Relaxed structures from a DFT study of Nb on Si's site at the threading edge (a-type) dislocation in SiC (P63mc)

They can include metastable forms and reference structures, such as a clean host or a free molecule. Learned potentials proposed many of the starting structures, and made any amorphous part.

The defect in the dipole's cell (C240NbSi239, net moment 1 μB), relaxed in r2SCAN:
480
Lattice="13.9724 -16.1839 0.0157 16.7774 16.1839 -0.0009 0 0 10.0766" pbc="T T T"
Si 3.003 -3.272 0.005
Si 8.9 -3.328 0.009
Si 11.849 -3.198 0.008
Si 24.557 -3.042 0.016
Si 9.946 -0.522 0.007
Si 12.963 -0.447 0.008
Si 16.023 -0.394 0.014
Si 26.492 -0.4 0.022
Si 29.589 -0.44 0.014
Si 4.051 2.107 0.011
Si 7.654 2.099 0.023
Si 10.856 2.243 0.004
Si 9.014 4.913 0.002
Si 16.804 13.045 0.001
Si 13.736 13.081 -0.001
Si 4.8 -0.775 0.077
Si 7.107 -0.8 0.111
Si 19.174 -0.268 0.083
Si 23.325 -0.275 0.06
C 5.953 -3.474 1.849
C 19.737 2.584 1.831
C 22.65 2.561 1.836
C 14.848 -13.967 1.9
C 13.5 -11.274 1.897
C 16.631 -11.316 1.907
C 10.439 -11.239 1.888
C 9.006 -8.581 1.881
C 12.041 -8.6 1.892
C 15.117 -8.592 1.9
C 18.23 -8.575 1.906
C 21.332 -8.542 1.909
C 7.482 -6.006 1.875
C 10.504 -5.955 1.887
C 13.528 -5.904 1.895
C 16.611 -5.853 1.899
C 19.74 -5.752 1.91
C 22.883 -5.74 1.908
C 8.902 -3.358 1.885
C 3.016 -3.268 1.887
C 11.848 -3.221 1.896
C 14.879 -3.169 1.899
C 18.001 -3.072 1.904
C 24.584 -3.058 1.911
C 21.291 -2.973 1.883
C 7.284 -0.753 1.939
C 4.669 -0.687 1.926
C 1.83 -0.495 1.876
C 10.03 -0.542 1.887
C 12.972 -0.457 1.893
C 15.988 -0.403 1.9
C 26.521 -0.407 1.908
C 29.584 -0.444 1.9
C 23.423 -0.241 1.944
C 4.113 2.093 1.897
C 7.516 2.06 1.905
C 10.786 2.216 1.895
C 13.893 2.295 1.887
C 25.516 2.333 1.881
C 28.522 2.255 1.893
C 16.878 2.378 1.87
C 5.824 4.813 1.893
C 8.983 4.888 1.902
C 12.109 4.976 1.893
C 15.167 5.031 1.884
C 18.16 5.109 1.871
C 21.186 5.143 1.873
C 24.214 5.057 1.873
C 10.467 7.678 1.893
C 13.563 7.7 1.888
C 16.61 7.718 1.881
C 19.649 7.694 1.876
C 22.725 7.654 1.875
C 21.196 10.216 1.873
C 18.172 10.33 1.882
C 12.046 10.396 1.889
C 15.132 10.379 1.885
C 16.809 13.031 1.887
C 13.751 13.065 1.89
C 19.051 -0.209 1.966
Si 13.212 -14.86 2.527
Si 11.925 -12.158 2.524
Si 15.02 -12.186 2.523
Si 10.504 -9.484 2.523
Si 13.566 -9.494 2.525
Si 16.67 -9.499 2.526
Si 19.789 -9.512 2.525
Si 9.002 -6.851 2.522
Si 5.945 -6.816 2.52
Si 12.028 -6.834 2.524
Si 15.089 -6.79 2.525
Si 18.204 -6.727 2.526
Si 21.318 -6.679 2.528
Si 4.444 -4.251 2.514
Si 7.451 -4.292 2.515
Si 10.417 -4.206 2.522
Si 13.405 -4.12 2.525
Si 16.496 -4.045 2.524
Si 26.115 -3.993 2.534
Si 19.697 -3.88 2.526
Si 22.917 -3.888 2.537
Si 5.969 -1.777 2.511
Si 8.72 -1.613 2.522
Si 3.184 -1.508 2.533
Si 11.568 -1.436 2.521
Si 14.559 -1.38 2.518
Si 17.663 -1.276 2.516
Si 24.863 -1.272 2.543
Si 27.989 -1.342 2.533
Si 5.729 0.963 2.469
Si 9.294 1.182 2.506
Si 2.373 1.252 2.505
Si 12.448 1.319 2.515
Si 15.488 1.381 2.513
Si 26.93 1.364 2.526
Si 18.437 1.51 2.491
Si 23.954 1.488 2.514
Si 21.186 1.735 2.513
Si 4.214 3.909 2.501
Si 7.426 3.895 2.501
Si 10.599 4.02 2.511
Si 13.689 4.087 2.515
Si 16.712 4.15 2.51
Si 25.661 4.091 2.519
Si 19.687 4.28 2.511
Si 22.679 4.255 2.515
Si 8.93 6.725 2.515
Si 12.035 6.781 2.517
Si 15.102 6.808 2.517
Si 18.128 6.841 2.516
Si 24.242 6.78 2.518
Si 21.181 6.851 2.518
Si 19.661 9.415 2.519
Si 10.469 9.506 2.516
Si 13.58 9.489 2.517
Si 16.635 9.472 2.518
Si 18.26 12.078 2.52
Si 15.246 12.15 2.519
Si 17.055 14.805 2.517
Nb 21.364 -0.892 2.672
C 5.952 -1.865 4.327
C 21.159 1.711 4.313
C 13.261 -14.865 4.427
C 11.945 -12.168 4.42
C 15.038 -12.188 4.424
C 10.509 -9.496 4.414
C 13.573 -9.501 4.421
C 16.675 -9.499 4.428
C 19.792 -9.524 4.434
C 9.002 -6.866 4.405
C 5.942 -6.828 4.4
C 12.025 -6.848 4.416
C 15.086 -6.797 4.425
C 18.208 -6.725 4.433
C 21.321 -6.688 4.437
C 4.438 -4.28 4.387
C 7.452 -4.324 4.391
C 10.412 -4.234 4.405
C 13.384 -4.135 4.42
C 16.482 -4.053 4.43
C 26.149 -4.01 4.436
C 19.716 -3.844 4.442
C 8.746 -1.691 4.402
C 3.228 -1.529 4.407
C 11.523 -1.465 4.416
C 14.498 -1.406 4.416
C 28.049 -1.357 4.427
C 17.572 -1.318 4.407
C 24.955 -1.305 4.431
C 5.667 1.05 4.415
C 9.266 1.18 4.423
C 2.411 1.256 4.417
C 12.391 1.308 4.42
C 15.42 1.37 4.416
C 23.996 1.44 4.408
C 26.98 1.351 4.421
C 18.332 1.548 4.398
C 4.217 3.92 4.411
C 7.415 3.868 4.415
C 10.583 4.008 4.416
C 13.666 4.072 4.415
C 16.684 4.145 4.409
C 25.671 4.07 4.415
C 22.68 4.226 4.395
C 19.67 4.264 4.392
C 8.923 6.709 4.419
C 12.031 6.768 4.417
C 15.096 6.798 4.411
C 18.123 6.831 4.4
C 21.178 6.839 4.396
C 24.24 6.767 4.403
C 19.659 9.403 4.397
C 10.478 9.486 4.421
C 13.589 9.478 4.415
C 16.642 9.463 4.406
C 15.274 12.138 4.411
C 18.279 12.067 4.4
C 17.109 14.788 4.412
C 22.962 -3.937 4.45
C 21.866 -1.205 4.505
Si 14.878 -13.973 5.048
Si 10.446 -11.256 5.044
Si 13.512 -11.283 5.044
Si 16.636 -11.32 5.04
Si 9.002 -8.597 5.042
Si 12.041 -8.613 5.043
Si 15.116 -8.599 5.044
Si 18.233 -8.58 5.045
Si 21.331 -8.553 5.047
Si 7.477 -6.027 5.041
Si 10.495 -5.976 5.043
Si 13.516 -5.917 5.044
Si 16.603 -5.861 5.046
Si 22.901 -5.766 5.05
Si 19.752 -5.747 5.046
Si 5.948 -3.521 5.046
Si 8.89 -3.416 5.048
Si 3.041 -3.283 5.034
Si 11.818 -3.241 5.043
Si 14.846 -3.183 5.045
Si 4.784 -0.705 5.002
Si 12.895 -0.47 5.049
Si 26.591 -0.417 5.049
Si 23.514 -0.304 5.042
Si 7.502 2.017 5.039
Si 4.111 2.107 5.022
Si 10.755 2.21 5.04
Si 28.554 2.242 5.048
Si 13.844 2.284 5.044
Si 25.533 2.3 5.05
Si 19.745 2.53 5.028
Si 22.621 2.473 5.022
Si 5.821 4.802 5.031
Si 8.971 4.865 5.028
Si 12.095 4.963 5.035
Si 15.149 5.025 5.038
Si 24.209 5.031 5.04
Si 18.155 5.095 5.037
Si 21.183 5.114 5.026
Si 22.72 7.639 5.037
Si 10.469 7.662 5.033
Si 13.563 7.691 5.036
Si 16.612 7.709 5.036
Si 19.65 7.681 5.035
Si 21.194 10.2 5.038
Si 18.183 10.321 5.035
Si 12.062 10.384 5.037
Si 15.147 10.371 5.037
Si 16.844 13.022 5.036
Si 13.791 13.059 5.036
Si 17.986 -3.083 5.052
Si 24.635 -3.074 5.056
Si 21.408 -2.964 5.076
Si 7.257 -1.011 5.095
Si 9.957 -0.559 5.064
Si 1.908 -0.505 5.057
Si 29.65 -0.452 5.055
Si 15.871 -0.391 5.053
Si 18.702 -0.099 5.09
Si 16.811 2.393 5.053
C 14.866 -13.968 6.942
C 13.506 -11.27 6.934
C 16.629 -11.311 6.936
C 10.444 -11.242 6.929
C 9.008 -8.573 6.922
C 12.041 -8.594 6.93
C 15.116 -8.589 6.937
C 18.233 -8.582 6.944
C 21.333 -8.551 6.946
C 7.483 -5.995 6.915
C 10.494 -5.942 6.925
C 13.52 -5.898 6.934
C 16.611 -5.853 6.942
C 19.746 -5.751 6.945
C 22.878 -5.739 6.95
C 5.95 -3.498 6.907
C 3.035 -3.28 6.904
C 8.867 -3.346 6.914
C 11.813 -3.217 6.927
C 14.858 -3.167 6.934
C 17.998 -3.078 6.946
C 5.127 -0.784 6.876
C 6.767 -0.806 6.89
C 2.032 -0.509 6.939
C 9.805 -0.546 6.942
C 12.871 -0.466 6.934
C 29.675 -0.45 6.942
C 15.911 -0.412 6.935
C 26.597 -0.416 6.94
C 18.947 -0.316 6.89
C 23.557 -0.327 6.923
C 4.109 2.112 6.926
C 7.588 2.09 6.936
C 10.8 2.23 6.935
C 28.545 2.25 6.937
C 13.881 2.292 6.934
C 25.527 2.308 6.934
C 16.871 2.36 6.934
C 19.75 2.572 6.892
C 22.638 2.552 6.888
C 5.832 4.794 6.932
C 8.998 4.9 6.924
C 12.113 4.984 6.928
C 15.168 5.031 6.925
C 18.162 5.116 6.913
C 24.213 5.064 6.916
C 21.184 5.175 6.894
C 10.47 7.682 6.93
C 13.567 7.705 6.927
C 16.613 7.725 6.919
C 19.647 7.711 6.91
C 22.724 7.674 6.913
C 21.194 10.224 6.911
C 18.178 10.338 6.915
C 12.049 10.399 6.931
C 15.142 10.386 6.924
C 16.841 13.033 6.92
C 13.772 13.068 6.926
C 24.59 -3.061 6.953
C 21.301 -2.885 6.971
Si 4.574 -2.493 7.546
Si 20.123 0.891 7.549
Si 22.34 0.858 7.549
Si 21.201 3.481 7.542
Si 16.522 -13.113 7.569
Si 13.358 -13.048 7.568
Si 11.993 -10.366 7.564
Si 15.083 -10.392 7.565
Si 18.229 -10.436 7.567
Si 8.969 -10.307 7.563
Si 7.49 -7.71 7.561
Si 10.523 -7.698 7.563
Si 13.567 -7.69 7.564
Si 16.66 -7.675 7.565
Si 19.774 -7.619 7.566
Si 22.876 -7.59 7.571
Si 5.954 -5.181 7.562
Si 8.961 -5.092 7.567
Si 11.966 -5.002 7.563
Si 15.021 -4.968 7.564
Si 18.131 -4.895 7.565
Si 24.483 -4.862 7.571
Si 21.306 -4.789 7.572
Si 7.337 -2.543 7.569
Si 10.243 -2.328 7.564
Si 13.254 -2.256 7.563
Si 16.327 -2.205 7.565
Si 26.248 -2.188 7.572
Si 19.509 -2.082 7.56
Si 23.069 -2.072 7.581
Si 3.753 0.34 7.567
Si 8.086 0.337 7.586
Si 0.557 0.446 7.561
Si 11.233 0.453 7.57
Si 14.292 0.514 7.572
Si 25.161 0.545 7.578
Si 28.206 0.482 7.573
Si 17.294 0.599 7.584
Si 5.841 2.925 7.569
Si 9.129 3.092 7.558
Si 12.283 3.194 7.562
Si 27.078 3.179 7.568
Si 15.324 3.257 7.568
Si 24.137 3.333 7.554
Si 18.261 3.387 7.555
Si 7.39 5.772 7.553
Si 10.523 5.862 7.555
Si 13.618 5.919 7.558
Si 16.646 5.974 7.557
Si 19.663 5.995 7.555
Si 22.718 5.96 7.557
Si 21.188 8.512 7.557
Si 12.02 8.6 7.556
Si 15.097 8.615 7.556
Si 18.142 8.594 7.555
Si 19.724 11.16 7.555
Si 13.629 11.289 7.556
Si 16.699 11.265 7.555
Si 18.418 13.902 7.555
Si 15.374 13.961 7.555
C 8.961 -10.299 9.443
C 7.494 -7.692 9.441
C 5.959 -5.15 9.434
C 8.979 -5.073 9.449
C 4.517 -2.479 9.428
C 7.396 -2.501 9.436
C 3.562 0.368 9.435
C 8.285 0.376 9.443
C 20.412 0.886 9.437
C 22.04 0.872 9.436
C 15.371 3.271 9.449
C 24.11 3.341 9.42
C 18.298 3.39 9.418
C 21.204 3.532 9.406
C 16.658 5.98 9.441
C 19.665 6.014 9.433
C 22.723 5.98 9.433
C 21.193 8.526 9.438
C 15.095 8.622 9.449
C 18.137 8.603 9.442
C 19.71 11.166 9.444
C 16.682 11.275 9.449
C 18.367 13.914 9.446
C 14.43 -15.725 9.46
C 16.493 -13.103 9.472
C 13.322 -13.037 9.462
C 11.982 -10.355 9.456
C 15.074 -10.383 9.466
C 18.23 -10.436 9.473
C 10.527 -7.688 9.451
C 13.571 -7.678 9.46
C 16.665 -7.668 9.467
C 19.773 -7.61 9.472
C 22.876 -7.584 9.475
C 11.984 -4.984 9.458
C 15.04 -4.952 9.462
C 18.143 -4.881 9.467
C 24.467 -4.853 9.472
C 21.304 -4.79 9.467
C 10.296 -2.303 9.454
C 13.307 -2.238 9.459
C 16.379 -2.187 9.465
C 26.197 -2.181 9.472
C 19.561 -2.064 9.478
C 23.004 -2.075 9.489
C 11.346 0.475 9.452
C 14.395 0.529 9.459
C 28.121 0.492 9.465
C 17.458 0.598 9.466
C 25.027 0.559 9.472
C 5.847 2.884 9.467
C 9.164 3.109 9.466
C 12.326 3.209 9.458
C 27.043 3.193 9.452
C 7.392 5.774 9.461
C 10.535 5.873 9.459
C 13.632 5.929 9.452
C 12.018 8.608 9.455
C 13.61 11.297 9.452
C 15.325 13.97 9.45
Si 14.815 -13.962 10.087
Si 13.486 -11.263 10.084
Si 16.613 -11.306 10.087
Si 10.425 -11.231 10.081
Si 9.001 -8.565 10.08
Si 12.037 -8.586 10.082
Si 15.112 -8.582 10.083
Si 18.232 -8.578 10.084
Si 21.334 -8.544 10.087
Si 7.483 -5.973 10.08
Si 10.503 -5.934 10.082
Si 13.531 -5.886 10.082
Si 16.62 -5.842 10.081
Si 19.747 -5.753 10.085
Si 22.876 -5.735 10.086
Si 5.95 -3.434 10.064
Si 14.893 -3.15 10.083
Si 18.028 -3.058 10.082
Si 21.293 -2.926 10.081
Si 1.899 -0.498 10.069
Si 13.941 2.307 10.079
Si 25.47 2.327 10.08
Si 28.493 2.259 10.085
Si 16.942 2.377 10.072
Si 19.82 2.571 10.055
Si 22.584 2.555 10.06
Si 5.832 4.793 10.071
Si 12.135 4.997 10.077
Si 15.191 5.044 10.075
Si 18.188 5.119 10.072
Si 24.196 5.065 10.074
Si 21.19 5.194 10.079
Si 10.476 7.691 10.074
Si 13.571 7.716 10.074
Si 16.618 7.73 10.075
Si 19.651 7.724 10.076
Si 22.729 7.685 10.077
Si 21.198 10.245 10.077
Si 18.168 10.343 10.077
Si 12.039 10.411 10.073
Si 15.13 10.395 10.075

The defect in the dipole's cell (C240NbSi239, net moment 1 μB), relaxed in r2SCAN:
480
Lattice="13.9724 -16.1839 0.0157 16.7774 16.1839 -0.0009 0 0 10.0766" pbc="T T T"
Si 19.754 -5.734 0.013
Si 3.01 -3.272 0.006
Si 8.906 -3.333 0.009
Si 11.855 -3.201 0.008
Si 9.953 -0.525 0.007
Si 26.499 -0.408 0.015
Si 23.348 -0.298 0.037
Si 4.049 2.111 0.01
Si 7.652 2.099 0.023
Si 21.186 5.188 0.008
Si 16.812 13.043 0
Si 4.809 -0.773 0.076
Si 7.116 -0.803 0.111
Si 19.152 -0.258 0.059
C 5.96 -3.475 1.85
C 19.746 2.553 1.843
C 14.843 -13.966 1.9
C 10.424 -11.255 1.891
C 13.494 -11.276 1.899
C 16.629 -11.309 1.908
C 8.994 -8.602 1.885
C 12.036 -8.608 1.894
C 15.117 -8.587 1.902
C 18.236 -8.558 1.908
C 21.333 -8.53 1.91
C 7.484 -6.014 1.876
C 10.503 -5.968 1.888
C 13.53 -5.906 1.896
C 16.618 -5.842 1.902
C 19.762 -5.71 1.913
C 22.89 -5.728 1.908
C 8.909 -3.368 1.884
C 3.024 -3.266 1.888
C 11.854 -3.227 1.896
C 14.887 -3.167 1.898
C 18.015 -3.054 1.903
C 24.617 -3.076 1.905
C 21.371 -2.858 1.907
C 7.3 -0.762 1.936
C 4.679 -0.682 1.927
C 1.837 -0.494 1.876
C 10.036 -0.546 1.886
C 12.97 -0.458 1.889
C 15.965 -0.391 1.888
C 26.536 -0.417 1.904
C 29.592 -0.447 1.899
C 23.471 -0.317 1.92
C 18.874 -0.131 1.886
C 4.106 2.1 1.897
C 7.507 2.059 1.904
C 10.779 2.214 1.892
C 28.512 2.248 1.894
C 13.881 2.298 1.879
C 25.493 2.303 1.884
C 16.843 2.402 1.859
C 22.582 2.465 1.875
C 5.821 4.82 1.894
C 8.978 4.891 1.901
C 12.103 4.977 1.89
C 15.158 5.037 1.879
C 24.185 5.015 1.881
C 18.159 5.1 1.871
C 21.183 5.126 1.877
C 22.723 7.642 1.877
C 10.467 7.683 1.893
C 13.563 7.7 1.886
C 16.613 7.715 1.88
C 19.652 7.687 1.878
C 21.201 10.212 1.874
C 18.178 10.328 1.882
C 12.056 10.389 1.888
C 15.139 10.376 1.885
C 16.819 13.029 1.887
C 13.765 13.06 1.888
Si 13.208 -14.862 2.528
Si 11.917 -12.164 2.526
Si 15.017 -12.183 2.524
Si 10.497 -9.496 2.525
Si 13.564 -9.495 2.527
Si 16.672 -9.489 2.527
Si 19.791 -9.502 2.526
Si 8.999 -6.866 2.523
Si 5.948 -6.825 2.522
Si 12.03 -6.84 2.525
Si 15.095 -6.784 2.527
Si 18.215 -6.703 2.529
Si 21.325 -6.664 2.531
Si 4.451 -4.253 2.515
Si 7.456 -4.298 2.515
Si 10.423 -4.216 2.522
Si 13.414 -4.119 2.525
Si 16.51 -4.031 2.527
Si 26.137 -4.006 2.533
Si 22.955 -3.884 2.534
Si 19.719 -3.821 2.537
Si 5.98 -1.774 2.511
Si 8.732 -1.623 2.521
Si 3.193 -1.505 2.534
Si 11.574 -1.44 2.521
Si 14.557 -1.377 2.521
Si 17.627 -1.269 2.531
Si 24.913 -1.305 2.538
Si 28.004 -1.348 2.532
Si 5.712 0.977 2.471
Si 9.289 1.176 2.505
Si 2.37 1.255 2.506
Si 12.443 1.318 2.512
Si 15.472 1.387 2.511
Si 23.937 1.447 2.528
Si 26.923 1.353 2.529
Si 18.383 1.561 2.497
Si 4.21 3.917 2.501
Si 7.422 3.898 2.5
Si 10.595 4.02 2.509
Si 13.683 4.088 2.511
Si 25.645 4.068 2.523
Si 16.698 4.16 2.51
Si 22.646 4.199 2.527
Si 19.686 4.269 2.513
Si 8.929 6.73 2.515
Si 12.034 6.782 2.515
Si 15.101 6.809 2.515
Si 18.13 6.836 2.517
Si 21.182 6.839 2.522
Si 24.228 6.751 2.522
Si 19.666 9.411 2.52
Si 10.475 9.509 2.517
Si 13.587 9.485 2.517
Si 16.641 9.469 2.518
Si 15.258 12.146 2.518
Si 18.269 12.077 2.521
Si 17.064 14.804 2.516
Si 21.75 -1.009 2.595
Si 21.115 1.588 2.573
C 5.961 -1.862 4.328
C 13.251 -14.866 4.427
C 11.936 -12.173 4.422
C 15.034 -12.187 4.425
C 10.504 -9.507 4.416
C 13.573 -9.5 4.423
C 16.677 -9.492 4.429
C 19.793 -9.516 4.435
C 9.001 -6.879 4.407
C 12.03 -6.852 4.417
C 5.946 -6.832 4.402
C 15.095 -6.787 4.427
C 18.217 -6.712 4.436
C 21.327 -6.678 4.438
C 4.445 -4.279 4.388
C 7.458 -4.328 4.392
C 10.421 -4.243 4.406
C 13.397 -4.132 4.42
C 16.501 -4.026 4.433
C 26.156 -4.01 4.435
C 22.968 -3.916 4.447
C 19.729 -3.831 4.446
C 8.762 -1.7 4.401
C 3.235 -1.526 4.408
C 11.541 -1.466 4.415
C 14.537 -1.391 4.416
C 28.041 -1.357 4.427
C 24.921 -1.307 4.428
C 17.656 -1.249 4.399
C 5.654 1.058 4.415
C 9.264 1.175 4.422
C 2.405 1.26 4.417
C 12.392 1.306 4.416
C 26.958 1.344 4.423
C 15.423 1.369 4.407
C 23.949 1.418 4.414
C 18.347 1.576 4.386
C 21.051 1.596 4.403
C 4.213 3.926 4.412
C 7.413 3.87 4.415
C 10.581 4.007 4.414
C 13.664 4.072 4.411
C 16.68 4.147 4.406
C 25.654 4.052 4.417
C 22.645 4.181 4.405
C 19.662 4.312 4.39
C 8.923 6.713 4.419
C 24.229 6.743 4.408
C 12.029 6.77 4.415
C 15.095 6.8 4.41
C 18.118 6.842 4.4
C 21.181 6.841 4.399
C 19.663 9.403 4.398
C 10.479 9.494 4.422
C 13.593 9.478 4.414
C 16.644 9.468 4.406
C 15.28 12.14 4.411
C 18.286 12.069 4.401
C 17.11 14.79 4.412
C 21.658 -1.128 4.467
Nb 19.528 -0.219 4.891
Si 14.872 -13.972 5.048
Si 10.433 -11.267 5.046
Si 13.507 -11.284 5.045
Si 16.634 -11.314 5.041
Si 8.995 -8.613 5.044
Si 12.039 -8.618 5.045
Si 15.119 -8.592 5.045
Si 18.236 -8.571 5.047
Si 21.333 -8.546 5.048
Si 7.481 -6.032 5.042
Si 10.498 -5.985 5.044
Si 13.522 -5.914 5.045
Si 16.615 -5.843 5.049
Si 19.76 -5.734 5.048
Si 5.956 -3.521 5.046
Si 8.901 -3.423 5.049
Si 3.049 -3.281 5.035
Si 11.828 -3.243 5.042
Si 14.859 -3.166 5.043
Si 4.794 -0.699 5.002
Si 12.924 -0.472 5.043
Si 15.973 -0.395 5.027
Si 26.574 -0.422 5.049
Si 23.436 -0.324 5.031
Si 7.5 2.016 5.039
Si 4.106 2.113 5.022
Si 10.757 2.207 5.037
Si 28.541 2.237 5.049
Si 13.852 2.279 5.037
Si 16.827 2.372 5.036
Si 22.55 2.424 5.035
Si 19.703 2.597 5.021
Si 5.82 4.807 5.031
Si 8.97 4.866 5.027
Si 12.094 4.962 5.032
Si 15.148 5.023 5.034
Si 24.184 5.002 5.043
Si 18.14 5.11 5.036
Si 21.177 5.121 5.033
Si 22.72 7.635 5.041
Si 10.469 7.665 5.033
Si 13.564 7.691 5.035
Si 16.609 7.714 5.036
Si 19.649 7.682 5.036
Si 21.199 10.199 5.039
Si 18.187 10.323 5.035
Si 12.067 10.384 5.037
Si 15.151 10.372 5.037
Si 16.85 13.022 5.036
Si 13.796 13.057 5.036
Si 22.903 -5.753 5.051
Si 24.64 -3.075 5.055
Si 18.009 -3.035 5.053
Si 21.405 -2.936 5.06
Si 7.276 -1.025 5.098
Si 9.972 -0.564 5.062
Si 1.912 -0.503 5.057
Si 29.647 -0.453 5.054
Si 25.501 2.283 5.051
C 14.862 -13.967 6.942
C 10.434 -11.252 6.932
C 13.5 -11.272 6.935
C 16.626 -11.307 6.937
C 9.003 -8.583 6.924
C 12.038 -8.599 6.932
C 15.116 -8.586 6.938
C 18.235 -8.574 6.945
C 21.334 -8.545 6.947
C 7.486 -5.999 6.917
C 10.496 -5.949 6.926
C 13.523 -5.898 6.935
C 16.617 -5.845 6.944
C 19.754 -5.739 6.949
C 5.956 -3.499 6.907
C 8.874 -3.351 6.915
C 3.042 -3.279 6.904
C 11.82 -3.22 6.927
C 14.868 -3.165 6.934
C 5.135 -0.783 6.875
C 6.776 -0.808 6.889
C 2.034 -0.509 6.939
C 9.814 -0.549 6.94
C 12.883 -0.468 6.93
C 29.674 -0.452 6.942
C 15.934 -0.419 6.915
C 26.59 -0.423 6.938
C 18.967 -0.331 6.884
C 23.53 -0.341 6.914
C 4.106 2.115 6.926
C 7.588 2.09 6.936
C 10.8 2.228 6.932
C 28.535 2.245 6.937
C 13.882 2.291 6.927
C 25.509 2.296 6.935
C 16.874 2.358 6.922
C 22.619 2.54 6.898
C 19.739 2.593 6.899
C 5.831 4.799 6.932
C 8.996 4.902 6.923
C 12.112 4.985 6.924
C 15.167 5.031 6.922
C 24.201 5.049 6.921
C 18.156 5.121 6.914
C 21.181 5.175 6.902
C 10.47 7.685 6.929
C 13.568 7.705 6.925
C 16.613 7.728 6.919
C 19.647 7.711 6.912
C 22.724 7.67 6.916
C 21.198 10.223 6.912
C 18.183 10.338 6.915
C 12.055 10.398 6.931
C 15.146 10.386 6.924
C 16.847 13.033 6.92
C 13.778 13.066 6.925
C 22.882 -5.733 6.953
C 18.013 -3.067 6.951
C 24.599 -3.065 6.952
C 21.318 -2.886 6.967
Si 4.581 -2.492 7.546
Si 17.32 0.59 7.539
Si 13.352 -13.05 7.568
Si 16.519 -13.11 7.57
Si 11.985 -10.371 7.565
Si 15.08 -10.39 7.566
Si 18.228 -10.43 7.567
Si 8.958 -10.319 7.565
Si 7.489 -7.714 7.564
Si 10.52 -7.706 7.565
Si 13.566 -7.69 7.565
Si 16.662 -7.669 7.566
Si 19.777 -7.609 7.568
Si 22.878 -7.586 7.571
Si 5.958 -5.182 7.563
Si 8.964 -5.097 7.568
Si 11.969 -5.005 7.563
Si 15.025 -4.963 7.564
Si 18.136 -4.885 7.567
Si 24.49 -4.864 7.57
Si 21.315 -4.777 7.577
Si 7.345 -2.547 7.569
Si 10.251 -2.331 7.564
Si 13.263 -2.257 7.56
Si 16.338 -2.196 7.561
Si 26.254 -2.194 7.57
Si 19.533 -2.092 7.578
Si 23.075 -2.084 7.576
Si 3.757 0.341 7.566
Si 8.094 0.337 7.585
Si 0.558 0.445 7.56
Si 11.243 0.451 7.567
Si 14.311 0.511 7.556
Si 25.148 0.532 7.567
Si 28.203 0.477 7.571
Si 20.114 0.911 7.555
Si 22.33 0.851 7.565
Si 5.84 2.928 7.569
Si 9.129 3.093 7.557
Si 12.284 3.192 7.556
Si 27.065 3.169 7.568
Si 15.326 3.253 7.556
Si 24.119 3.319 7.562
Si 18.25 3.392 7.558
Si 21.192 3.483 7.555
Si 7.39 5.776 7.554
Si 10.523 5.863 7.553
Si 13.617 5.917 7.554
Si 16.641 5.976 7.556
Si 19.658 5.995 7.558
Si 22.714 5.957 7.562
Si 21.189 8.511 7.559
Si 12.022 8.598 7.555
Si 15.098 8.615 7.556
Si 18.143 8.595 7.556
Si 19.729 11.16 7.556
Si 13.635 11.287 7.555
Si 16.704 11.264 7.555
Si 18.424 13.902 7.555
Si 15.38 13.959 7.554
C 8.948 -10.313 9.448
C 7.491 -7.698 9.443
C 5.962 -5.152 9.435
C 8.981 -5.079 9.45
C 4.524 -2.478 9.429
C 7.402 -2.504 9.435
C 3.567 0.369 9.435
C 8.29 0.376 9.442
C 11.35 0.474 9.449
C 14.398 0.529 9.448
C 17.455 0.605 9.433
C 22.041 0.847 9.449
C 20.415 0.881 9.44
C 15.367 3.273 9.438
C 24.09 3.319 9.437
C 18.296 3.391 9.424
C 21.203 3.523 9.419
C 13.63 5.93 9.449
C 16.656 5.98 9.441
C 19.664 6.01 9.436
C 22.718 5.973 9.438
C 21.195 8.523 9.44
C 15.097 8.621 9.448
C 18.14 8.601 9.443
C 19.715 11.166 9.445
C 16.688 11.273 9.449
C 18.374 13.914 9.446
C 15.333 13.967 9.45
C 14.433 -15.726 9.46
C 16.49 -13.1 9.473
C 13.315 -13.04 9.463
C 11.973 -10.363 9.458
C 15.069 -10.382 9.467
C 18.228 -10.429 9.474
C 10.521 -7.698 9.453
C 13.567 -7.68 9.462
C 16.665 -7.662 9.469
C 19.776 -7.596 9.476
C 22.877 -7.576 9.475
C 11.984 -4.989 9.458
C 15.042 -4.951 9.463
C 18.148 -4.873 9.47
C 24.477 -4.857 9.471
C 21.313 -4.766 9.484
C 10.301 -2.306 9.453
C 13.312 -2.24 9.458
C 16.387 -2.184 9.463
C 26.208 -2.187 9.469
C 19.578 -2.06 9.494
C 23.026 -2.084 9.479
C 25.027 0.545 9.465
C 28.122 0.486 9.463
C 5.844 2.888 9.467
C 9.161 3.111 9.464
C 12.323 3.21 9.453
C 27.031 3.181 9.454
C 7.39 5.78 9.461
C 10.533 5.876 9.458
C 12.02 8.607 9.453
C 13.617 11.294 9.451
Si 14.812 -13.962 10.087
Si 13.48 -11.266 10.085
Si 16.61 -11.302 10.088
Si 10.414 -11.241 10.083
Si 8.995 -8.576 10.082
Si 12.033 -8.592 10.083
Si 15.111 -8.579 10.084
Si 18.234 -8.568 10.086
Si 21.334 -8.536 10.088
Si 7.485 -5.978 10.081
Si 10.503 -5.942 10.083
Si 13.532 -5.886 10.083
Si 16.623 -5.835 10.083
Si 22.882 -5.729 10.087
Si 5.956 -3.435 10.065
Si 14.9 -3.146 10.082
Si 18.035 -3.05 10.085
Si 24.576 -3.052 10.087
Si 21.321 -2.894 10.087
Si 1.905 -0.497 10.069
Si 12.969 -0.448 10.08
Si 16.027 -0.387 10.078
Si 29.594 -0.442 10.089
Si 10.855 2.242 10.078
Si 13.939 2.307 10.07
Si 25.459 2.311 10.081
Si 28.486 2.253 10.085
Si 16.934 2.376 10.059
Si 22.563 2.527 10.084
Si 19.816 2.567 10.064
Si 5.83 4.799 10.071
Si 9.012 4.916 10.077
Si 12.132 4.997 10.073
Si 15.188 5.044 10.071
Si 24.182 5.047 10.081
Si 18.184 5.118 10.073
Si 10.477 7.694 10.073
Si 13.572 7.714 10.073
Si 16.62 7.729 10.075
Si 19.653 7.721 10.078
Si 22.727 7.679 10.079
Si 21.202 10.242 10.078
Si 18.173 10.341 10.077
Si 12.047 10.406 10.072
Si 15.136 10.392 10.074
Si 13.747 13.076 10.075
